DFT results

We ran r²SCAN+rVV10 on Sn(NMe2)4 adsorbed on bare β-Ga2O3(010) (associative (non-dissociative) adsorption at 0.73 nm⁻²) (remark: partly dissociated, with a bond stretched by over 18%; the surface is metastable, as it has a lower form) and found that its shortest interfacial Sn-O bond, adsorbate Sn to substrate O is 2.06 angstrom, its shortest interfacial N-Ga bond, adsorbate N to substrate Ga is 1.96 angstrom, its largest change in Sn-N bond length on adsorption is 0.382 angstrom, its largest change in C-N bond length on adsorption is 0.054 angstrom and its largest change in C-H bond length on adsorption is -0.018 angstrom.